Simulation summary

Crystal	Symmetry	Theory	Result
YInSnBr<sub>6</sub> (yttrium indium tin bromide)	No. 149	r2SCAN+rVV10	effective hole mass parallel to the ab plane 0.98 m_0; m*<sub>h</sub>,∥c 2.7 m_0
Li<sub>2</sub>GaBO<sub>4</sub>	No. 82	r²SCAN	effective hole mass parallel to the ab plane 3.8 m_0; m*<sub>h</sub>,∥c 2.7 m_0
Zn2(BO3)Cl	R-3c	r²SCAN	effective hole mass parallel to the ab plane 1.6 m_0; m*<sub>h</sub>,∥c 17 m_0
PtGeSe<sub>4</sub>	No. 12	r2SCAN+rVV10	hole effective mass along a* 0.21 m_0; m*<sub>h</sub>,∥c 1.2 m_0; hole mass along the b-axis 1.8 m_0
K<sub>3</sub>Sc<sub>3</sub>MoO<sub>8</sub> (potassium scandium molybdenum oxide)	No. 12	r2SCAN+U	m<sub>h</sub>* (3° from a) 28 m_0; hole mass along the b-axis 32 m_0
Cu2ICl	I-42d	r²SCAN	effective hole mass parallel to the ab plane 1.4 m_0; m*<sub>h</sub>,∥c 1.5 m_0
Sr<sub>2</sub>InRhO<sub>6</sub> (strontium indium rhodium oxide)	No. 14	r²SCAN	hole effective mass m<sub>h</sub>* at 22° to the [101] axis 6.7 m_0; hole mass along the b-axis 7.9 m_0; hole effective mass m<sub>h</sub>* at 13° to the [10−1] axis 13 m_0
TaHTe2	R3m	r2SCAN+rVV10	effective hole mass parallel to the ab plane 1.0 m_0; m*<sub>h</sub>,∥c 11 m_0
Ag<sub>3</sub>(NO<sub>3</sub>)<sub>2</sub>(N<sub>3</sub>)	No. 36	r²SCAN	m*<sub>h</sub>,∥c 1.1 m_0; hole mass along the b-axis 6.4 m_0; hole effective mass along the a axis 20 m_0
Cs<sub>3</sub>ZnMn<sub>2</sub>Cl<sub>9</sub> (cesium zinc manganese chloride)	No. 160	r2SCAN+U+rVV10	effective hole mass parallel to the ab plane 3.9 m_0
CaLaMnRuO<sub>6</sub>	No. 7	r2SCAN+U	hole effective mass at 15 degrees from the direction perpendicular to the ab plane 0.49 m_0; m<sub>h</sub>* (15° from a) 1.1 m_0; hole mass along the b-axis 1.3 m_0
AgBiSeF<sub>2</sub>	No. 63	r²SCAN	hole effective mass along the a axis 0.30 m_0; m*<sub>h</sub>,∥c 1.3 m_0; hole mass along the b-axis 1.5 m_0